Simulation summary

[DFT (PBEsol)] InGa2BSb4 [R3m]: elastic constant C33 = 121.5 GPa, elastic constant C44 = 26.65 GPa, Poisson's ratio (Hill average) = 0.274, Vickers hardness (empirical estimate) = 4.412 GPa, longitudinal speed of sound in a polycrystal = 4.046 km/s, transverse speed of sound in a polycrystal = 2.256 km/s
[DFT (PBEsol)] AlIn₂P₂As [P3m1], +0.8% (0001) biaxial strain: hole mass (harmonic mean over directions) = 0.142 m_e, energy relative to the unstrained cell = 1.349 meV/atom, mean in-plane stress, positive in tension = 1.106 GPa
[HSE06 hybrid DFT] InCd₂AuS₄ [I4̄2m]: volume = 25 Å³ per atom
[HSE06@PBE] ordered Pb₂Bi₂Se₂.₅Te₂.₅ [Pm], (001)-plane biaxial strain: +2.4%, cell clamped out of plane: theoretical smallest direct gap = 1.073 eV
[TM] Pb₃SiSe [Imma] (remark: doubtful: it includes the strain energy of another functional's geometry): formation energy = 0.2 eV per atom
[DFT (PBEsol)] InLuCs₂I₆ [P4/mmm], P4/mmm chemical order, 33% hetero-pairs: energy relative to the Fm-3m order = 69.91 meV/atom
[PET-OMat-S (machine-learned potential)] HfCuSi [P63/mmc]: elastic constant C44 = 100.1 GPa, Poisson's ratio (Hill average) = 0.272, longitudinal speed of sound in a polycrystal = 4.969 km/s, transverse speed of sound in a polycrystal = 2.780 km/s, elastic Debye temperature = 369.0 K
[DFT-LDA] CoCaSb₂ [P4/nmm]: formation energy = -0.5 eV per atom
[SevenNet-l3i5 (machine-learned potential)] Co₆Nb₆Ta [R3̄m]: volume = 14 Å³ per atom
[r2SCAN meta-GGA] PtNiTa [C2/m], P = 6 GPa: lattice constant a = 4.662 Å, lattice constant b = 8.185 Å, lattice constant c = 9.065 Å, density = 16.69 g/cm³, mean distance to the nearest neighbour = 2.567 Å, shortest distance from Ta to its first shell of neighbours = 2.490 Å
[SevenNet-l3i5 (machine-learned potential)] YMg₄La₃ [P4/mmm]: shear modulus (Hill average) = 10.02 GPa, Young's modulus (Hill average) = 27.58 GPa, elastic constant C11 = 40.79 GPa, elastic constant C12 = 35.37 GPa, elastic constant C13 = 34.83 GPa, elastic constant C33 = 42.77 GPa
[SevenNet-l3i5 (machine-learned potential)] Pt₂CoRh₂₁ [Immm]: formation energy = 0.0 eV per atom
[r2SCAN meta-GGA] La4Pt2Pd2As3P [C2], +2% biaxial strain in the (001) plane (remark: doubtful): energy relative to the unstrained cell = 12.86 meV/atom
[DFT (PBEsol)] Cu₂EuBaSe₂F₂ [P4mm]: density of states within about 0.2 eV of the Fermi level = 0.970 states/eV per atom, spin polarisation near the Fermi level = 99.00 %, largest spin moment on one atom = 6.624 μB
[ωB97X] MnRb₂CsO₄ [I4̄2m], P = 1 GPa: theoretical band gap = 9.0 eV
[DFT (PBEsol)] WTaN₂ [P3̄m1]: volume = 10 Å³ per atom
[r2SCAN meta-GGA] Ru₃CuNi₂Pt₂ [I4mm]: volume = 13 Å³ per atom
[r2SCAN meta-GGA] Pd₄NbTi [C2/m], keeping the TiVPd₄ lattice: density of states within about 0.2 eV of the Fermi level = 0.666 states/eV per atom, shear modulus (Hill average) = 67.66 GPa, Young's modulus (Hill average) = 185.7 GPa, Poisson's ratio (Hill average) = 0.372, longitudinal speed of sound in a polycrystal = 5.560 km/s, transverse speed of sound in a polycrystal = 2.509 km/s
[PET-OMat-S (machine-learned potential)] SnTi₅Si₂ [I4/mcm]: volume = 17 Å³ per atom
[HSE06 hybrid DFT] Y2Ga4ScAlN8 [Amm2], -2% uniaxial strain along [001]: lattice constant a = 6.878 Å, lattice constant b = 6.793 Å, lattice constant c = 8.916 Å, density = 5.108 g/cm³, mean distance to the nearest neighbour = 1.983 Å, shortest distance from Sc to its first shell of neighbours = 2.027 Å
[r2SCAN+rVV10] Sn₂MoS₄Se₂ [C2/m]: magnetic moment = 0.2 μB per atom
[r2SCAN meta-GGA] Rh₂Cr [Pnma]: elastic Debye temperature = 501.5 K
[HSE06 hybrid DFT] RhLi₄O₄ [I4/m] (remark: doubtful): electron effective mass = 3.59 electron masses
[MACE-MPA-0 (machine-learned potential)] Lu₆TeO₁₂ [R3̄]: formation energy = -3.4 eV per atom
[r2SCAN meta-GGA] AlRbAsH [P6₃mc], keeping the RbAlPH lattice: hole mass (harmonic mean over directions) = 0.363 m_e, shear modulus (Hill average) = 27.09 GPa, Young's modulus (Hill average) = 68.68 GPa, elastic constant C11 = 97.96 GPa, elastic constant C12 = 45.34 GPa
[BEEF-vdW] Co₅Ti₃ [Cmmm], +1% strain applied along the [001] axis: density of states within about 0.2 eV of the Fermi level = 0.617 states/eV per atom, spin polarisation near the Fermi level = -19.23 %, largest spin moment on one atom = 0.638 μB
[DFT-LDA] BiSrCs [P4/nmm]: volume = 46 Å³ per atom
[rev-vdW-DF2] Al₂Cu₃Pt₃ [Pmmm] (remark: doubtful: it includes the strain energy of another functional's geometry): formation energy = -0.6 eV per atom
[PBEsol+D3(BJ)] ordered Ga₀.₅Al₀.₅Se [P6̄m2], -2% (0001) biaxial strain: electron effective mass = 0.56 electron masses
[HSE06+D3] C₈H₆Se₂ [P2₁/c], keeping the C₈H₆S₂ lattice: theoretical smallest direct gap = 3.264 eV, hole mass (harmonic mean over directions) = 3.051 m_e
[HSE06 hybrid DFT] Bi₃Tl₄Sb [I4/mmm]: formation energy = 0.0 eV per atom
[PBEsol+DMFT] CuCoY₄S₂ [Amm2], +3% (001) biaxial strain: largest lasting moment of a d shell in the paramagnet = 0.279 μB, largest instantaneous moment of a d shell = 1.473 μB, mass enhancement of the quasiparticles = 1.150